Simulation summary

At the HSE06 level, monoclinic MgSn5Te6 (010) [C2/m] (19.8 Å film) shows an IP of 4.72 eV.

At the r2SCAN level, substitutional tungsten on the magnesium site in rhombohedral magnesium cyanamide [R-3m] (1 in 13) shows a calculated max. energy gap near EF of 2.088 eV.

According to r2SCAN, monoclinic BaFeN3 (010) [C2/m] (6.6 Å film) (remark: doubtful: the cells may be in different spin or electronic states, so their differences needn't come from the stated change) has a specific surface energy of 0.48 J/m².

According to HSE06, rhombohedral LaAuO (11-20) [R-3m] (6.1 Å film) has an E_vac − E_CBM of 2.39 eV.

According to PBEsol, substitutional indium on the ruthenium site in tetragonal RuIrCo [I4mm] (1 in 9) has a DOS within ~0.4 eV of EF of 1.255 states/eV per atom, an electron spin polarization in an energy window around EF of -4.09 % and a maximum atom-resolved spin moment of 1.059 μ_B.

At the r2SCAN level, monoclinic Li2Al2SeTe3 [C2] shows a formation energy from the elements of -0.95 eV atom⁻¹.

At the LDA level, substitutional zinc on the cobalt site in a sheet of CoAlCl6 (1 in 4) (remark: doubtful: it includes the strain energy of another functional's geometry) shows an energy of substitution of 1.38 eV.

At the r2SCAN+D3(BJ) level, substitutional tellurium on the sulfur site (site 2 of 2) in monoclinic Ag2B2S3Se [C2] (1 in 12) (remark: doubtful: it includes the strain energy of another functional's geometry) shows an energy of substitution of 1.48 eV.